amorphous indium-gallium oxide (2:1 In:Ga), O atom (bonded to 2 In and 1 Ga; 3.02 Å from the defect) at an O vacancy with one H 4.1 Å away (charge -1; as H on metal; the missing O was bonded to 1 In and 2 Ga; the metals nearest to the vacant site are In at 1.6 Å, In at 1.6 Å, In at 2.9 Å, In at 3.2 Å and Ga at 3.5 Å) by LAK on r2SCAN geometries (remark: such values missed their lab check; a learned potential made the glass; metals trap two of the electrons, and in HSE06 such forms are almost never as stable as charge +1) => electric quadrupole coupling constant C_Q of the O-17 nucleus 4.19 MHz
In-Ga-Zn oxide (amorphous, 1:1:2 metal atomic ratio), O atom (bonded to 1 In, 1 Ga and 1 Zn; 2.97 Å from the defect) at an O vacancy holding two H (charge +2; as one H on metal and a hydroxyl; the missing O was bonded to 1 In, 1 Ga and 2 Zn; nearest metals Zn at 2.0 Å, Zn at 2.0 Å, In at 2.2 Å, Ga at 2.4 Å and Zn at 3.4 Å) by r2SCAN (remark: such values missed their lab check; a learned potential made the glass) => electric quadrupole coupling constant C_Q of the O-17 nucleus 5.38 MHz, η (EFG) 0.60
amorphous Ga-Zn oxide (Ga:Zn = 2:1), O atom (neighbours Ga at 1.90 Å (which has 4 O), Ga at 1.94 Å (4 O), Zn at 2.00 Å (4 O); 1.95 Å from the defect) at an O vacancy (charge +2; the missing O was bonded to 2 Ga and 1 Zn; nearest metals Zn at 1.8 Å, Ga at 2.1 Å, Ga at 2.6 Å, Zn at 3.0 Å and Ga at 3.3 Å) by r2SCAN (remark: such values missed their lab check; a learned potential made the glass) => electric quadrupole coupling constant C_Q of the O-17 nucleus 5.13 MHz, η (EFG) 0.77
amorphous In-Zn oxide (In:Zn = 1:5), O atom (bonded to 4 Zn; 3.83 Å from the defect) at interstitial H (charge -1; as a hydroxyl; nearest metals Zn at 2.4 Å, Zn at 2.4 Å, Zn at 2.5 Å, Zn at 2.6 Å and Zn at 2.6 Å) by HSE06 on r2SCAN geometries (remark: such values missed their lab check; a learned potential made the glass; it may ionize in a larger cell; metals trap two of the electrons, and in HSE06 such forms are almost never as stable as charge +1; includes a lasting rearrangement of the glass) => electric quadrupole coupling constant C_Q of the O-17 nucleus 1.99 MHz
amorphous indium-gallium oxide (1:5 In:Ga), O atom (bonded to 1 In and 2 Ga at 1.87 to 2.16 Å) (the higher in coupling of 2 such), defect-free, quenched sample 7 by HSE06 on r2SCAN geometries (remark: such values missed their lab check; a learned potential made the glass) => electric quadrupole coupling constant C_Q of the O-17 nucleus 5.13 MHz
In-Ga-Zn oxide (amorphous, 1:3:6 metal atomic ratio), O atom (neighbours Ga at 1.94 Å (which has 4 O), Zn at 1.96 Å (4 O), Zn at 1.97 Å (4 O), Zn at 2.01 Å (3 O); 2.57 Å from the defect) at an O vacancy (charge +2; the missing O was bonded to 4 Zn; nearest metals Zn at 2.4 Å, Zn at 2.8 Å, Zn at 3.0 Å, Zn at 3.1 Å and Ga at 3.6 Å) by r2SCAN (remark: such values missed their lab check; a learned potential made the glass; includes a lasting rearrangement of the glass) => electric quadrupole coupling constant C_Q of the O-17 nucleus 3.38 MHz, η (EFG) 0.63
In-Ga-Zn oxide (amorphous, 2:1:3 metal atomic ratio), O atom (bonded to 1 In, 1 Ga and 2 Zn; 2.66 Å from the defect) at an O vacancy holding one H (charge -1; as H on metal; the missing O was bonded to 2 In and 1 Ga; nearest metals In at 1.9 Å, Ga at 1.9 Å, In at 2.4 Å, Zn at 2.6 Å and Zn at 3.3 Å) by LAK on r2SCAN geometries (remark: such values missed their lab check; a learned potential made the glass; it may ionize in a larger cell; metals trap two of the electrons, and in HSE06 such forms are almost never as stable as charge +1) => electric quadrupole coupling constant C_Q of the O-17 nucleus 2.19 MHz
In-Ga-Zn oxide (amorphous, 10:1:1 metal atomic ratio), O atom (bonded to 3 In; 2.88 Å from the defect) at interstitial H (charge -1; as H on metal; nearest metals In at 1.9 Å, In at 2.1 Å, Ga at 2.3 Å, Ga at 2.6 Å and In at 2.8 Å) by HSE06 on r2SCAN geometries (remark: such values missed their lab check; a learned potential made the glass; usually not the lowest form at this charge) => electric quadrupole coupling constant C_Q of the O-17 nucleus 5.04 MHz
In-Ga-Zn oxide (amorphous, 3:2:1 metal atomic ratio), O atom (neighbours Ga at 1.86 Å (which has 4 O), In at 2.16 Å (5 O), In at 2.46 Å (6 O); 2.06 Å from the defect) at an O vacancy (charge +2; the missing O was bonded to 2 In and 1 Ga; nearest metals Ga at 2.1 Å, In at 2.4 Å, In at 2.4 Å, In at 3.5 Å and Ga at 3.7 Å) by HSE06 on r2SCAN geometries (remark: such values missed their lab check; a learned potential made the glass) => electric quadrupole coupling constant C_Q of the O-17 nucleus 5.99 MHz, η (EFG) 0.35
amorphous In-Ga-Zn oxide (In:Ga:Zn = 1:2:1), O atom (bonded to 3 Ga at 1.84 to 1.91 Å), defect-free, quenched sample 5 by HSE06 on r2SCAN geometries (remark: such values missed their lab check; a learned potential made the glass) => electric quadrupole coupling constant C_Q of the O-17 nucleus 4.51 MHz
amorphous Ga-Zn oxide (Ga:Zn = 1:1), O atom (bonded to 3 Ga and 1 Zn; to 3 Ga without the defect; 3.06 Å from the defect) at an O vacancy holding two H (charge 0; as two H on metals; the missing O was bonded to 2 Ga and 1 Zn; nearest metals Ga at 1.8 Å, Ga at 1.9 Å, Zn at 2.4 Å, Zn at 2.6 Å and Ga at 3.4 Å) by LAK on r2SCAN geometries (remark: such values missed their lab check; a learned potential made the glass; includes a lasting rearrangement of the glass; the sign means little, as η is near 1) => electric quadrupole coupling constant C_Q of the O-17 nucleus 2.06 MHz
InGaZnO$_4$ (amorphous, quench rate = 270 K/ps), O atom (bonded to 2 In and 2 Zn; to 3 In and 1 Zn without the defect; 2.26 Å from the defect) at an O vacancy with one H 4.6 Å away (charge +1; as H on metal; the missing O was bonded to 1 In and 3 Zn; the metals nearest to the vacant site are Zn at 1.9 Å, Zn at 2.3 Å, In at 2.6 Å, Zn at 2.9 Å and Ga at 3.2 Å) by r2SCAN (remark: such values missed their lab check; a learned potential made the glass; includes a lasting rearrangement of the glass) => electric quadrupole coupling constant C_Q of the O-17 nucleus 2.66 MHz, η (EFG) 0.84